Calculated properties

1. layered hexagonal (held flat) AlN with Ca on 8.33% of the cation sites and Hf on 8.33% of the cation sites, clamped to the wurtzite phase's (0001) plane at -3% biaxial strain, one quasi-random Al40Ca4Hf4N48 cell: LDA (remark: not checked against measurements) lattice constant a 3.090 Å, cell parameter c 4.714 Å
2. gas-phase protolysis Pt(CH3)2(cod) + CH3CH(CH3)OH → Pt(CH3CH(CH3)O)(CH3)(cod) + CH4, cod: 1,5-cyclooctadiene: ωB97M-V//ωB97X-D3(BJ) (remark: this method missed its lab check on activation energies) Δ‡H at 298 K (singlet PES, referenced to separated reactants) 119.6 kJ/mol
3. Si0.5Ge0.5(100)-(2×1) with its dimer atoms each bearing one Cl, etch step (*Ge)GeCl3 + *Ge-Cl → *Ge + *Ge + GeCl4(g) (GeCl4 leaving, with a neighbour's Cl; once the site has reacted with 2 Cl2), initial bond lengths of one Ge at the site: Ge–Cl 2.17, 2.17 and 2.18 Å, Ge–Ge 2.57 Å, 1.22 nm² surface cell: r²SCAN+rVV10 (remark: this method missed its lab check on desorption; includes the strain of a crowded layer; one random arrangement of the alloy) reaction energy with the separated products as the final state -0.21 eV, desorption energy (E_des) of the gas-phase product 0.27 eV
4. α-SiO2(0001) (quartz) with 9.7 geminal Si–OH groups per nm², C atom (in C2H6In; bonded to 3 H and In; one of 2 alike) of the adsorbed product of the step O-H* + InMe3 → O-InMe2* + CH4, adsorbed at an areal density of 0.70/nm²: r²SCAN on r²SCAN+rVV10 geometries (remark: the product may have lower forms) Bader charge on C in the ground state -0.37 e, final-state partial charge on C from Bader analysis, including the charge of the core hole -1.19 e, increase in the adsorbate's Bader electron population with the core hole (an overestimate of the charge transfer) 0.11
5. fluorinated m-HfO2(-111) at a coverage of 18.3 F atoms nm⁻², surface Hf atom (bonded to 3 O and 4 F, and to P of the adsorbate; 2.1 Å below the adsorbate-free surface's top heavy atom) beside intact adsorbed PH3, adsorbed at an areal density of 0.76/nm²: r²SCAN ΔSCF on r²SCAN+rVV10 geometries (remark: its lab check passed, but had no case like this; the surface is metastable, as it has a lower form; a bond of the surface opens; less sure for a transition metal in a compound) Hf 4f7/2 chemical shift referenced to the substrate's own Hf 4f7/2 line 0.90 eV, Hf 4f7/2 initial-state shift vs. the substrate line 0.76 eV, Hf 4f7/2 final-state shift vs. the substrate line 0.14 eV
6. wurtzite beryllium oxide, Na_i diffusion, path: the lowest for long-range travel within one plane, charge +1: r2SCAN (remark: not checked against measurements) migration barrier 0.60 eV, migration volume (positive if pressure raises the barrier) 0.2 Å³, rate of change of the diffusion barrier with equibiaxial tensile strain in the (001) plane 98 meV/%, strain derivative of the migration barrier for uniaxial stress along [100] (tensile strain positive) 37 meV/%
7. CH2 on Ru(10-15) with 7.4 preadsorbed CH3 per nm², slab cell with a surface area of 1.35 nm²: rev-vdW-DF2 nearest surface Ru distance from adsorbate C 2.06 Å, nearest surface Ru distance from adsorbate H 1.90 Å, longest C-H bond length in the adsorbate 1.19 Å
8. GaN(10-10) with one NH2 on each top Ga and one H on each top N, after adsorption of 4.1 HF per nm², 0.99 nm² slab cell: r²SCAN+rVV10 (remark: from a provisional projection) mean ICOHP per H–N bond, added H with 1 N neighbours -8.80 eV, average H–N ICOBI of added H atoms coordinated to 1 N 0.88
9. Ag dissolved interstitially in a-SiCN:H with 21% H, charge state -1, averaged over the lowest-energy site in each cell: r2SCAN (remark: the glass is a bond-switching model; the guest binds to a flaw of the glass in some cells) Bader charge of Ag 0.06 e, net spin magnetization 0.0 μ_B
10. amorphous oxide with a metal composition of In:Ga:Zn = 1:3:6, O atom (bonded to 1 In and 3 Zn; 2.70 Å from the defect) at an O vacancy (charge 0; the missing O was bonded to 3 In and 1 Zn; nearest metals In at 2.0 Å, Zn at 2.4 Å, In at 2.5 Å, In at 2.5 Å and In at 3.0 Å): LAK on r²SCAN geometries (remark: such values missed their lab check; a learned potential made the glass; it may ionize in a larger cell) ¹⁷O quadrupole coupling C_Q (eQV_zz/h) -2.17 MHz
11. α-Al2O3(0001) (hydroxylated, bridging OH: 15.3 nm⁻²), band of the rock of CH3 bonded to Si (mixed with the antisymmetric Si-C stretch of CH3 bonded to Si; the 3rd highest in wavenumber of 3 such; 2 modes per cell) at the reacting site before the step O-SiMe3* + TiCl4 → O-TiCl3* + SiMe3Cl (earlier: SiMe3(NMe2) binds at O-H and loses NMe2 as HNMe2), 1.4 nm² per periodic cell: rev-vdW-DF2 (remark: such values missed their lab check in r2SCAN+rVV10) mean harmonic wavenumber weighted by IR intensity 645 cm^-1
12. a-Ga-Zn-O (cation ratio Ga:Zn = 1:5), Zn atom (bonded to 4 O; 2.51 Å from the defect) at interstitial H (charge -1; as a hydroxyl; nearest metals Zn at 2.4 Å, Zn at 2.5 Å, Zn at 2.5 Å, Zn at 2.8 Å and Zn at 3.1 Å): r2SCAN (remark: not checked against measurements; a learned potential made the glass; it may ionize in a larger cell; metals trap two of the electrons, and in HSE06 such forms are almost never as stable as charge +1; without the cell's charged background, about 0.2 eV higher per unit of positive charge; with the core hole its sign may differ) initial-state Zn 1s core-level shift (CLS) from the mean Zn binding energy in the defect-free film 0.08 eV, initial-state ΔBE(Zn 1s) vs. the same atom without the defect -0.26 eV
13. the gas-phase reaction LaCp2(SMe) → LaCp2 + SMe: a collision-limit estimate on ωB97M(2)//PBE0-D3(BJ) (remark: not checked against measurements) log10 k_∞ (s⁻¹), upper bound, 200 °C -21.3, log10 k_∞ (s⁻¹), upper bound, 300 °C -14.3, log10 k_∞ (s⁻¹), upper bound, 400 °C -9.3
14. cubic gallium arsenide, interstitial Au atom (Au_i), charge state +1: r²SCAN + T-matrix (remark: not checked against measurements; the defect's scattering is probably a little low; a charged defect's resonance can depend on the cell's size) lowest phonon scattering resonance frequency (sharp or broad) from phase-shift analysis 1.1 THz
15. ordered Ga0.875Al0.125As (F-43m, #216), substitutional Cd impurity at the Al site (Cd_Al), chemically ordered alloy, elemental reservoirs (Δμ_i = 0 for all species): rev-vdW-DF2 with HSE06 band edges (remark: not checked against measurements) energy of defect formation with the Fermi level at the gap centre 1.31 eV, stable charge state q at midgap E_F -1 e
16. Nb4N3 (I4/mmm), dissolved Pd, rich limits set by the pure elements or spontaneous vacancies, ignoring other compounds: r2SCAN (remark: this method missed its lab check) equilibrium activation energy Q for diffusion via Nb vacancies in the Nb-rich limit, measured from its lowest-energy site 4.88 eV, Q (V_Nb mechanism, equilibrium, N-rich, from the most stable site) 3.25 eV
17. heavily Bi-doped In2O3 (Ia-3) with 1.56% substitution on the In sublattice (4.8×10²⁰ cm⁻³), ordered array of neutral impurities, 6 nearest-neighbor O, pure host's r2SCAN lattice, local symmetry -3, spin-orbit coupling neglected: r2SCAN (remark: not checked against measurements; another form is close in energy, and other methods may prefer it) calculated doped-supercell band gap (filled to empty bands, sampled k-points) 0.947 eV
18. reaction MoBr4* + Si* -> MoBr3* + SiBr* on silicon-terminated hexagonal MoSi2(10-11): optB88-vdW//rev-vdW-DF2 (remark: the same calculation in rev-vdW-DF2 missed its lab check; the surface itself rearranges; a much lower path may exist; further bonds break past the saddle) activation barrier from reactants adsorbed at infinite separation 1.47 eV
19. amorphous oxide with a metal composition of In:Ga:Zn = 2:1:3, O atom (bonded to 2 In, 1 Ga and 1 Zn; 2.86 Å from the defect) at interstitial H (charge +1; as a hydroxyl; nearest metals Zn at 2.4 Å, Ga at 2.4 Å, In at 2.4 Å, Zn at 2.6 Å and In at 2.7 Å): HSE06 on r²SCAN geometries (remark: such values missed their lab check; a learned potential made the glass; includes a lasting rearrangement of the glass) ¹⁷O quadrupole coupling C_Q (eQV_zz/h) 3.54 MHz
20. an O vacancy holding one H in amorphous In-Si-Zn oxide (In:Si:Zn = 3:1:2), charge -1, with H bonded to In at 1.98 Å, In at 1.99 Å, and 2.44 Å from the nearest O: r2SCAN (remark: a learned potential made the glass; this method's wavenumbers just missed their lab check) highest H vibrational frequency in the harmonic approximation 1192 cm^-1, Bader charge of H -0.46 e
21. TS of the ligand exchange RuCl4(g) + SiH(CH3)3(g) → RuHCl3(g) + SiCl(CH3)3(g), via the spin-singlet route: ωB97X-D3(BJ) d(Si–Cl) of the forming bond 2.44 Å, BO_Mayer(Si–Cl) of the forming bond 0.48
22. Pt2Al3 (P-3m1, #164), freestanding nanowire (growth direction [2-1-10], diameter 0.98 nm), wire stoichiometry Al12Pt8, 20 atoms in the 1D unit cell: r2SCAN (remark: partly reconstructed from the ideal cut) N(E_F) 0.444 states/(eV atom)
23. reaction Al(acac)* → Al* + acac* on Al-terminated Ni2Al3(10-11), acac: acetylacetonate: optB88-vdW//rev-vdW-DF2 (remark: this method puts whole depositions too far uphill) ΔE_rxn (species adsorbed separately) -0.30 eV
24. clean Pd(111), F atom (bonded to 3 Pd of the surface) of reacted NF3 (split into F2N (on Pd) and F (on Pd)), adsorbed at an areal density of 0.95/nm²: r²SCAN on r²SCAN+rVV10 geometries (remark: other products may be lower) Bader charge on F in the ground state -0.63 e, final-state partial charge on F from Bader analysis, including the charge of the core hole -0.05 e, increase in the adsorbate's Bader electron population with the core hole (an overestimate of the charge transfer) 0.44